Simulation summary

Compound  System  Theory  Remark  Reacting Si-Cl distance at the transition state [Å]  Reacting Zr-O distance at the transition state [Å]  Reacting Si-O distance at the transition state [Å]  Reacting Zr-Cl distance at the transition state [Å]
amorphous HfO2 with 6.7 OH per nm²  reaction O-[C3H9Si]* + ZrCl4 → O-ZrCl3* + [C3H9Si]Cl at a full inhibitor layer of (dimethylamino)trimethylsilane (bound by SiMe3(NMe2) + H* → SiC3H9* + C2H7N; 2.5 per nm²), less one molecule per cell,, 1.19 nm² cell  r²SCAN+rVV10  one patch of a glass that a learned potential made  2.33  1.99  2.30  2.60